Relaxed structures from a DFT study of the Σ3 (22-1)/(001)[1-10] asymmetric tilt grain boundary in CsCl-type RhAl

They can include metastable forms and reference structures, such as a clean host or a free molecule. Learned potentials proposed many of the starting structures, and made any amorphous part.

The cleaved cell (5 Al and 5 Rh atoms, net moment 0.7 μB), relaxed in r2SCAN:
10
Lattice="2.1061 2.1061 0 -2.1061 2.1061 0 0 0 27.8927" pbc="T T F"
Rh -2.101 2.109 7.314
Al 0.005 2.109 8.589
Rh -2.101 2.109 10.185
Al 0.005 2.109 11.618
Rh -2.101 2.109 13.135
Al 0.005 2.109 14.619
Rh -2.101 2.109 16.115
Al 0.005 2.109 17.61
Rh -2.101 2.109 19.156
Al 0.005 2.109 20.578
